We ran DFT-HSE06 on a neutral Se vacancy (site 2 of 3) in CdZn5S3Se3 (Cm) (36-atom cell, from the pure elements) and found that its formation energy E_f is 4.02 eV.

We ran MACE-MPA-0 (machine-learned potential) on the neutral gold self-interstitial in In3AuCo (P3m1) (30-atom cell, from the pure elements) and found that its formation energy E_f is 0.93 eV.

When a neutral gallium vacancy in Ga2InTi5 (I4/mcm) (32-atom cell, from the pure elements) is calculated with DFT-PBEsol, the formation energy E_f is 2.50 eV.

When a neutral aluminum antisite on the tantalum site in Al6CuTa (P4/mmm) (32-atom cell, from the pure elements) is calculated with MACE-MPA-0 (machine-learned potential), the formation energy E_f is 1.18 eV.

We ran DFT-PBEsol on a neutral tungsten antisite on the vanadium site in W5V4 (I4/mmm) (27-atom cell, W-rich) and found that its formation energy E_f is -0.27 eV.

We ran PET-MAD-S 1.6 (machine-learned potential) on the neutral cadmium self-interstitial in Zn3CdS3Te (Cm) (32-atom cell, from the pure elements) and found that its formation energy E_f is 2.69 eV.

We ran DFT-PBEsol on a neutral selenium vacancy (next to 4 Ni) in Ni5AuSe8 (F-43m) (28-atom cell, from the pure elements) and found that its formation energy E_f is 1.75 eV.

When a neutral hydrogen interstitial in Zn6Au6Ca (P6/mmm) (39-atom cell, from the pure elements) is calculated with r2SCAN+SOC (remark: doubtful: it includes the strain energy of another functional's geometry), the formation energy E_f is 0.57 eV.

When a neutral hydrogen interstitial in Nb5Ta3As3P5 (Cm) (32-atom cell, from the pure elements) is calculated with N12 (remark: doubtful: it includes the strain energy of another functional's geometry), the formation energy E_f is -0.07 eV.

When a neutral nitrogen interstitial in Cu3Ge (P63/mmc) (24-atom cell, Cu-rich) is calculated with MS2 (remark: doubtful: it includes the strain energy of another functional's geometry), the formation energy E_f is 2.59 eV.

When a neutral Mg-on-Fe antisite in Mg2FeGa3 (P63/mmc) (36-atom cell, from the pure elements) is calculated with DFT-r2SCAN, the formation energy E_f is 0.38 eV.

When a neutral O vacancy (site 2 of 4) in KSrNb2O6F (Immm) (44-atom cell, from the pure elements) is calculated with DFT-r2SCAN, the formation energy E_f is 6.12 eV.

When a neutral aluminum vacancy (site 2 of 2) in Al3Ti2Hf4C3 (C2/c) (24-atom cell, from the pure elements) is calculated with DFT (LDA) (remark: doubtful: it includes the strain energy of another functional's geometry), the formation energy E_f is 3.00 eV.

When a neutral Li vacancy in NaLi2LaBi2 (C2/m) (24-atom cell, from the pure elements) is calculated with r2SCAN+rVV10 (remark: doubtful: it includes the strain energy of another functional's geometry), the formation energy E_f is 1.42 eV.

When a neutral silver antisite on the aluminum site in Al2AgZr2 (P4/mbm) (40-atom cell, from the pure elements) is calculated with DFT-PBEsol, the formation energy E_f is 1.18 eV.

We ran DFT (LDA) on a neutral zirconium vacancy (next to 4 Se and 2 Te) in a sheet of Zr2Se3Te (24-atom cell, from the pure elements) (remark: doubtful: it includes the strain energy of another functional's geometry) and found that its formation energy E_f is 5.29 eV.